[DFT-r2SCAN] hexagonal Ta2GeC (10-11) surface (space group P6_3/mmc): surface energy = 2.23 J/m²
[DFT-r2SCAN] tetragonal NiB (001) surface (space group I4_1/amd), ISPIN = 1: surface energy = 1.98 J/m²
[DFT-r2SCAN] hexagonal ZrPtGe (10-11) surface (space group P-62m): surface energy = 1.74 J/m²
[DFT-r2SCAN] rhombohedral Pb3CdRu4O14 (10-14) surface (space group R-3m): surface energy = 1.12 J/m²
[DFT-r2SCAN] orthorhombic Tb3Ni4P4 (105) surface (space group Immm), ISPIN = 1: surface energy = 1.45 J/m²
[DFT-r2SCAN] TaGaAs (space group I4/mmm), (112) surface: surface energy = 1.43 J/m²
[DFT-r2SCAN] kesterite Cu2ZnGeS4 (213) surface (space group I-4) (remark: may be polar): surface energy = 0.61 J/m²
[r²SCAN+rVV10] monoclinic K2MoO4 (40-1) surface (space group C2/m): surface energy = 0.39 J/m²
[r²SCAN+rVV10] hexagonal Ba2Pd9Hg (21-30) surface (space group P-6m2): surface energy = 1.42 J/m²
[DFT-r2SCAN] rhombohedral CoNiSi4 (01-12) surface (space group R-3m), ISPIN = 1: surface energy = 1.46 J/m²
[DFT-r2SCAN] Co2FeSi (space group F-43m), (331) surface: surface energy = 2.28 J/m²
[DFT-r2SCAN] orthorhombic Si3O3N2 (110) surface (space group Ima2) (remark: may be polar): surface energy = 2.54 J/m²
[DFT-r2SCAN] Na3PbNb4O12 (space group Im-3), (110) surface: surface energy = 1.20 J/m²
[DFT-r2SCAN] La12Ta3ReO28 (space group Pm), (001) surface: surface energy = 1.15 J/m²
[r²SCAN+rVV10] MgInO(BO3) (space group Pnma), (210) surface: surface energy = 0.96 J/m²
[DFT-r2SCAN] tetragonal K2Li2Zn3S5 (001) surface (space group I-4): surface energy = 0.28 J/m²
[DFT-r2SCAN] trigonal HfTi2Sn3B2O9N2 (2-1-13) surface (space group P312): surface energy = 0.93 J/m²
[DFT-r2SCAN] orthorhombic KLaSiO4 (010) surface (space group Pnma): surface energy = 0.66 J/m²
[DFT-r2SCAN] Zr2W3Re (space group P63/mmc), (10-13) surface: surface energy = 3.07 J/m²
[DFT-r2SCAN] A15 Zr3Au (110) surface: surface energy = 1.98 J/m²
[DFT-r2SCAN] triclinic Ba12Sr4Ca7Mo8O45(BO3) (space group P1), (1-10) facet (remark: perhaps lowered by a distortion): surface energy = 0.91 J/m²
[r²SCAN+rVV10] HgIn2Te2 (space group P21/m), (012) surface: surface energy = 0.38 J/m²
[DFT-r2SCAN] orthorhombic Ac2SnO (130) surface (space group Cmcm): surface energy = 0.64 J/m²
[DFT-r2SCAN] monoclinic LiMnS2 (11-1) surface (space group C2/m): surface energy = 0.31 J/m²